Computed values

Q: What does r²SCAN give for a Ga atom (bonded to 4 O; to 5 O without the defect; 2.37 Å from the defect) at an O vacancy holding one H (charge +1; as H on metal; the missing O was bonded to 1 In, 2 Ga and 1 Zn; nearest metals Zn at 1.9 Å, In at 2.0 Å, Ga at 2.4 Å, Ga at 2.9 Å and Ga at 3.2 Å) in amorphous In-Ga-Zn oxide (In:Ga:Zn = 1:2:1) (remark: not checked against measurements; a learned potential made the glass; includes a lasting rearrangement of the glass; without the cell's charged background, about 0.2 eV higher per unit of positive charge; with the core hole its sign may differ)?
A: The ΔE<sub>B</sub>(Ga 1s, initial state) with respect to the pristine-film Ga average is 0.10 eV and the Ga 1s binding energy shift in the initial-state approximation, relative to the same atom without the defect is 0.18 eV.

Task: estimate the r²SCAN result for a Ga atom (bonded to 4 O; 2.31 Å from the defect) at interstitial H (charge -1; as a hydroxyl; nearest metals Ga at 2.3 Å, Zn at 2.6 Å, In at 2.8 Å, In at 2.8 Å and Zn at 2.9 Å) in a-InGaZnO<sub>4</sub> (low density, 5.53 g/cc) (remark: not checked against measurements; a learned potential made the glass; it may ionize in a larger cell; metals trap two of the electrons, and in HSE06 such forms are almost never as stable as charge +1; includes a lasting rearrangement of the glass; without the cell's charged background, about 0.2 eV higher per unit of positive charge; with the core hole its sign may differ).
Answer: ΔE<sub>B</sub>(Ga 1s, initial state) with respect to the pristine-film Ga average 0.19 eV and Ga 1s binding energy shift in the initial-state approximation, relative to the same atom without the defect 0.20 eV